DFT results

When Ca substituting for Te (Ca_Te) in paratellurite (O2Te) (chemical potentials referenced to the elemental phases) is calculated with rev-vdW-DF2 with HSE06 band edges (remark: not converged with the cell's size; not checked against measurements), the formation energy with Fermi level in mid gap is -4.52 eV and the most stable charge with Fermi level in mid gap is -2 e. When Na substituting for Zn (Na_Zn) in cubic SZn (chemical potentials referenced to the elemental phases) is calculated with rev-vdW-DF2 with HSE06 band edges (remark: not checked against measurements), the formation energy with Fermi level in mid gap is 0.52 eV and the most stable charge with Fermi level in mid gap is -1 e.